DFT results

According to DFT (PBE), the neutral N_{i} defect in Hf7ZrC8 (hafnium zirconium carbide) in P4/mmm (32-atom cell) has a max. displacement of host atoms of 0.581 Å. According to DFT (PBEsol), a neutral Cd interstitial in CdSe in Cmc21 (under -0.8% of biaxial strain in the (11-20) plane, 32-atom cell) has a max. displacement of host atoms of 0.193 Å.